DFT results

According to r2SCAN, an interstitial N atom in alpha-quartz silicon(IV) oxide (q = -1) has a q_Bader(Si) for one atom 5.5 Å from the defect center of 3.22 e. According to r2SCAN on r2SCAN+rVV10 geometries, a surface Si atom (bonded to 3 Si, and to Mo of the adsorbate; 0.1 Å below the adsorbate-free surface's top heavy atom) beside reacted Mo(CO)6 (split into C5MoO5 (on Si) and CO (on Si)) on bare Si(100) slab with p(2×2) dimer buckling (adsorbed at a surface density of 0.85 × 10¹⁴ per cm²) (remark: other products may be lower) has a ground-state QTAIM charge of Si of 0.21 e and a final-state partial charge on Si from Bader analysis, including the charge of the core hole of -1.07 e. At the r2SCAN on r2SCAN+rVV10 geometries level, a surface Si atom (bonded to 3 N, and to C of the adsorbate; 0.2 Å below the adsorbate-free surface's top heavy atom; Si-N 1.72 to 1.81 Å, Si-adsorbate C 1.86 Å) beside reacted SiMe3(NMe2) (split into C4H11NSi (on N and Si), H (on N) and CH3 (on Si)) on bare (0001) β-Si3N4 (adsorbed at a surface density of 0.67 × 10¹⁴ per cm²) (remark: the surface is metastable, as it has a lower form; other products may be lower) shows a ground-state QTAIM charge of Si of 2.98 e and a final-state partial charge on Si from Bader analysis, including the charge of the core hole of 2.58 e.